DFT results

Q: What does ωB97M-V//PBE0-D3(BJ) give for the gas-phase reaction ZnH(NiPr2) → ZnH2 + iPrN=CMe2 (remark: not checked against measurements)?
A: The reaction enthalpy at 298 K is 92.0 kJ/mol, the Gibbs energy of reaction at 298 K and 1 bar is 45 kJ/mol, the Gibbs energy of reaction at 500 K and 1 bar is 13 kJ/mol and the Gibbs energy of reaction at 700 K and 1 bar is -19 kJ/mol.

Task: estimate the r2SCAN-D4//ωB97X-D3(BJ) result for the gas-phase silylation Ti(N(CH3)2)2Cl2 + SiH4 → Ti(N(CH3)2)2(SiH3)Cl + HCl (remark: not checked against measurements).
Answer: reaction enthalpy at 298 K 185.5 kJ/mol

Q: What does PW6B95-D3(BJ)//ωB97X-D3(BJ) give for the gas-phase ligand exchange Ti(N(CH3)2)4 + Si2H6 → TiH(N(CH3)2)3 + CH3N(CH3)SiH2SiH3 (remark: not checked against measurements)?
A: The reaction enthalpy at 298 K is 54.7 kJ/mol.

Task: estimate the r2SCAN-D4//ωB97X-D3(BJ) result for the gas-phase protolysis TiBr4 + HN(CH3)2 → Ti(N(CH3)2)Br3 + HBr (remark: the same calculation in ωB97M-V missed its lab check on transition metals' reaction enthalpies).
Answer: reaction enthalpy at 298 K 31.6 kJ/mol